1. BaCa4Rh in #15: r²SCAN zz component of the Ba electric-field-gradient tensor in its principal axis system 5.27 ×10²¹ V/m², asymmetry parameter of the electric field gradient at Ba 0.14, Ba NQCC (absolute value) 30.1 MHz, highest nuclear quadrupole resonance frequency of barium 15.1 MHz
2. MnPd3Au2 in #65: r²SCAN zz component of the Au electric-field-gradient tensor in its principal axis system -5.38 ×10²¹ V/m², asymmetry parameter of the electric field gradient at Au 0.53